DFT results

With r2SCAN-D4//ωB97X-D3(BJ), we obtain for the gas-phase reaction HfCl4 + Si(OH)(CH3)(OSiH3)2 → Hf(OSi(CH3)(OSiH3)2)Cl3 + HCl (second reactant: a molecular model of a silanol beside a methyl; surface modeled: a low-k organosilicate) (remark: not checked against measurements) a reaction enthalpy at 298 K of -12.7 kJ/mol.

With r2SCAN-D4//ωB97X-D3(BJ), we obtain for the gas-phase dissociative electron attachment e⁻ + AlMe3(NHMe2) → AlMe2(NHMe2)⁻ + CH3 (remark: not checked against measurements) a thermochemical threshold energy at 0 K of 3.29 eV.

Calculations on a free-standing [100] NW (diameter 1.5 nm) of orthorhombic nickel monosilicide (NiSi) (Pnma, orthorhombic) (wire stoichiometry Ni38Si38, 76 atoms in the 1D unit cell, temperature 300 K, axial current flow) with RPBE on rescaled r2SCAN geometries (remark: not checked against measurements; the k-mesh may miscount a channel) yield a ballistic conductance (Fermi level shifted by -0.2 eV) of 7.93 G₀, a ballistic conductance (Fermi level shifted by -0.1 eV) of 8.50 G₀, a ballistic conductance (Fermi level shifted by +0.1 eV) of 8.73 G₀ and a ballistic conductance (Fermi level shifted by +0.2 eV) of 8.00 G₀.

Calculations on the adsorbed product of the step O-H* + MoO2Cl2 → O-MoO2Cl* + HCl on hydroxylated monoclinic HfO2(-111), with 2.3 terminal OH and 2.3 bridging OH per nm² (coverage 0.76 per nm²) with r2SCAN on r2SCAN+rVV10 geometries (remark: the product may have lower forms) yield a shift of the vacuum level by the adsorbate (relative to the adsorbate-free surface) of 0.30 eV.

Calculations on monoclinic (P21/c) HfO2 with Ca on 3.12% of the cation sites and compensating vacancies on 1.56% of the O sites (clamped to the polar phase's (001) plane at +2% biaxial strain, in its own lowest orientation, one quasi-random Hf31CaO63 cell) with HSE06 on r2SCAN+rVV10 geometries (remark: not checked against measurements) yield a calculated band gap (counting any defect levels) of 5.4 eV.

Calculations on an O vacancy with added 2 H near the interface of amorphous SiO2 on amorphous InGaZnO4 (model 2) (distance from interface 2 into the amorphous SiO2: 5.7 Å) with TASK (remark: one site in one model; the passivant doesn't stay bonded at the defect; includes a wider rearrangement of the stack; an unsure charge correction; the same calculation in HSE06 missed its lab check) yield a transition level above valence band of amorphous InGaZnO4 (+4/0) of 1.30 eV.

With HSE06 (partly with r2SCAN force constants) + T-matrix and Boltzmann transport, we obtain for zinc at the carbon position in zinc-blende silicon carbide (q = +4, Zn relaxed into a vacancy–Zn_i-like complex, phonon–electron scattering omitted, n_def = 1 × 10^20 cm^-3) (remark: the same calculation in r2SCAN missed its lab check on dopants that give free carriers; the defect's scattering is probably a little low; may not be converged in the phonon mesh; from a small supercell, whose images affect the defect strongly) a reduction of the lattice thermal conductivity at 300 K of 68 % and an added thermal resistivity at 300 K of 4.0 m K/kW.

With ωB97M-V//PBE0-D3(BJ), we obtain for the gas-phase reaction Zr(NMe2)2(OiPr)2 → Zr(NMe2)2(OiPr) + OiPr (remark: not checked against measurements) a bond dissociation enthalpy at 298 K of 487.1 kJ/mol, a Gibbs energy of reaction at 298 K and 1 bar of 432 kJ/mol, a Gibbs energy of reaction at 500 K and 1 bar of 391 kJ/mol and a Gibbs energy of reaction at 700 K and 1 bar of 351 kJ/mol.

Calculations on the reaction O-[C4H12NSi]* + AlMe3 → O-AlMe2* + [C4H12NSi]Me (AlMe3 = trimethylaluminium) at a full inhibitor layer of bis(dimethylamino)dimethylsilane (bound by SiMe2(NMe2)2 + H* → SiC4H12N* + C2H7N; 1.8 per nm²), less one molecule per cell, on amorphous Al2O3 with 7.2 OH/nm² (in-plane cell area 1.11 nm²) with rev-vdW-DF2//r2SCAN+rVV10 (remark: not checked against measurements; one patch of a glass that a learned potential made; other bonds change too; the slab has a lower form) yield a reaction energy (from the separated reactants to the adsorbed products) of -1.61 eV and a reaction energy (from the separated reactants to the separated products) of -0.70 eV.

Calculations on the gas-phase reaction BH2(OSiMe3) → BH + SiMe3(OH) with transition-state theory on PBE0-D3(BJ) (remark: not checked against measurements; the saddle lies below the separated products) yield a log10 of the high-pressure rate constant in s⁻¹ (200 °C) of -38.6, a log10 of the high-pressure rate constant in s⁻¹ (300 °C) of -28.7 and a log10 of the high-pressure rate constant in s⁻¹ (400 °C) of -21.8.

With transition-state theory on r2SCAN+rVV10, we obtain for the reaction O-Hf(C5H5)(NMe2)2* + NH3 → O-Hf(C5H5)(NH2)(NMe2)* + HNMe2 (co-reactant's ligand exchange; following O-H* + HfCp(NMe2)3 → O-Hf(C5H5)(NMe2)2* + HNMe2; the grafted Hf is bonded to one O of the surface) on α-cristobalite SiO2(101) terminated by 4.9 non-geminal single silanol groups per nm² (in-plane supercell area 1.63 nm²) (remark: this method missed its lab check on barriers; a higher saddle may lie on the way; a lower path may exist) a log10 of the rate of crossing the barrier in s⁻¹ (from the gas at 1 Torr, per free site, 100 °C) of -3.2, a log10 of the rate of crossing the barrier in s⁻¹ (from the gas at 1 Torr, per free site, 200 °C) of -2.1, a log10 of the rate of crossing the barrier in s⁻¹ (from the gas at 1 Torr, per free site, 300 °C) of -1.4, a log10 of the rate of crossing the barrier in s⁻¹ (from the gas at 1 Torr, per free site, 400 °C) of -0.8, a log10 of the rate constant of crossing the barrier in s⁻¹ (from the adsorbed state, 100 °C) of -1.7 and a log10 of the rate constant of crossing the barrier in s⁻¹ (from the adsorbed state, 200 °C) of 1.3.

With LDA + Landauer transport, we obtain for the metal-to-metal interface of fcc Cu(111) with an interfacial O dose of 45.2 × 10¹⁴ at/cm² (bottom-to-top order, close-packed directions parallel, both leads aligned) (remark: the same calculation in r2SCAN missed its lab check on sharp joins of pure metals; an idealized interface; its magnetic state is unsure; a lower structure may exist) a specific resistance of one spin channel alone (spin up) of 22.8 fΩ m² and a specific resistance of one spin channel alone (spin down) of 23.3 fΩ m².

Calculations on an individual W adatom on the (110) face of tungsten with r2SCAN+rVV10 (remark: this method missed its lab check on barriers) yield a hopping diffusion barrier in the easiest direction of 0.969 eV.

Calculations on the reaction In* + 3 HCl(g) + 2 CH3CN(g) → In vacancy holding 3 H + InCl3(CH3CN)2(g) at a top In atom (originally bonded to 5 O) on clean bixbyite In2O3(111) (1.78 nm² slab cell) with ωB97M-V//r2SCAN+rVV10 (remark: not checked against measurements) yield an overall reaction energy per atom removed of -2.76 eV.

With ωB97M-V//ωB97X-D3(BJ), we obtain for the gas-phase ion-pair formation e⁻ + Ga(OH2) → Ga⁻ + H2O⁺ + e⁻ (remark: not checked against measurements; an atom's spin-orbit lowering may be too small) a thermochemical threshold energy at 0 K of 12.48 eV.

Calculations on Ti_Al substitution at the Σ5 (210)[001] STGB in Cu3Au-type Al3Sc (solute coverage 2.68 atoms/nm²) with r2SCAN + Landauer transport (remark: this method missed its lab check on pure metals' clean boundaries; what a magnetic solute adds depends strongly on the functional; the functionals differ on the solute's moment; may not be converged) yield a specific resistance added to the clean boundary's of 0.78 fΩ m², a specific resistance of 2.31 fΩ m², a mean electron reflection probability of 57.1 % and a Landauer conductance per area of 0.2470 ×10¹⁵ S/m².